DFT results

AlGaSb₂ (space group P4̄m2, #115), Mg_Ga center, alloy with ordered site occupancies; r²SCAN+rVV10; Bader charge on Mg for defect charge state q = -1: 1.54 e
β-Si₃N₄(0001) functionalized with NH₂ at 6.0/nm² and NH at 6.0/nm², band of the less bonded N-H stretch of hydrogen-bonded NH2 bonded to Hf and Si (one mode per cell) at the reacting site before the step N-HfCl2(NH2)* + NH3 → N-HfCl(NH2)2* + HCl (earlier: HfCl4 binds at N-H and loses Cl as HCl, then NH3 replaces the grafted group's Cl with NH2, releasing HCl), 1.5 nm² per periodic cell; r²SCAN+rVV10 (remark: such values missed their lab check in r2SCAN+rVV10; rough for a hydrogen-bonded group); anharmonic frequency (Morse estimate): 3354 cm^-1
non-crystalline Ga-Zn oxide of metal composition Ga:Zn = 1:1, Zn atom (bonded to 5 O; 2.57 Å from the defect) at an O vacancy holding two H (charge +2; as one H on metal and a hydroxyl; the missing O was bonded to 2 Ga and 1 Zn; nearest metals Ga at 1.5 Å, Zn at 2.4 Å, Ga at 2.5 Å, Zn at 3.1 Å and Zn at 3.3 Å); r2SCAN (remark: such values missed their lab check; a learned potential made the glass); zinc-67 quadrupolar coupling C_Q: 18.1 MHz; η (EFG): 0.85
niobium disilicide (space group P6₂22, #180), diffusion of interstitial oxygen, direction of maximum diffusivity, lying in (001), in 1 bar H₂O + 1 bar H₂, extrapolated from the dilute limit ignoring compound formation; r²SCAN + harmonic transition-state theory (remark: not checked against measurements; reaching this path from the most stable site may cost more); log10 P (permeability in atoms/m/s, T = 100 °C): -13.4; log10 P (permeability in atoms/m/s, T = 400 °C): 1.3; log10 P (permeability in atoms/m/s, T = 800 °C): 8.4
Si2N2O (space group Cmc21), Mn on Si's site, charge 0, spin 3/2, about C1 symmetry, nucleus: N with 2 Si at 1.71 to 1.72 Å and 1 Mn at 1.82 Å, 1.82 Å from the atom with the most spin; r²SCAN on HSE06 geometries (remark: in a test radical the isotropic part was over 25% off the all-electron value); ¹⁴N isotropic hyperfine coupling constant: -3.00 MHz; ¹⁴N anisotropic hyperfine constant b (A∥ = a + 2b): -1.32 MHz
amorphous In-Ga-Zn oxide (In:Ga:Zn = 4:1:1), Zn atom (bonded to 4 O; 2.31 Å from the defect) at an O vacancy holding two H (charge +2; as one H on metal and a hydroxyl; the missing O was bonded to 3 In and 1 Zn; nearest metals In at 2.1 Å, In at 2.3 Å, Zn at 2.3 Å, In at 2.6 Å and Ga at 3.3 Å); r2SCAN (remark: such values missed their lab check; a learned potential made the glass); zinc-67 quadrupolar coupling C_Q: 46.9 MHz; η (EFG): 0.85
non-crystalline In-Ga oxide of metal composition In:Ga = 1:1, O atom (of a hydroxyl; neighbours Ga at 1.90 Å (which has 5 O), In at 2.08 Å (5 O); H at 0.966 Å; 0.97 Å from the defect) at interstitial H (charge +1; as a hydroxyl; nearest metals In at 2.5 Å, Ga at 2.5 Å, Ga at 2.7 Å, Ga at 3.1 Å and Ga at 3.1 Å); r²SCAN ΔSCF (remark: a learned potential made the glass; includes a lasting rearrangement of the glass; without the cell's charged background, about 0.2 eV higher per unit of positive charge); E_B(O 1s) − ⟨E_B(O 1s, defect-free film)⟩: 1.76 eV
reaction HI* + O* → OH* + I* on Al/Cu-terminated θ-CuAl2(101); r²SCAN+rVV10//rev-vdW-DF2 (remark: the same calculation in rev-vdW-DF2 missed its lab check); E_TS − E_IS, with the reactants adsorbed separately as the initial state: 0.07 eV